## rhombohedral ordered AlP$_{0.5}$As$_{0.5}$ [R3m, #160], neutral Vac$_{P}$, biaxially strained by -1% in the (0001) plane ({111} in cubic notation), cell of 28 atoms, elemental reference states
rSCAN results
remark: doubtful: it includes the strain energy of another functional's geometry
defect formation enthalpy ΔH$_f$: 4.9 eV

## Bi2Te3 [R-3m], neutral Te vacancy (3-fold site), 35-atom cell, Te-rich
SevenNet-0+D3(BJ) (machine-learned potential) results
defect formation enthalpy ΔH$_f$: 1.3 eV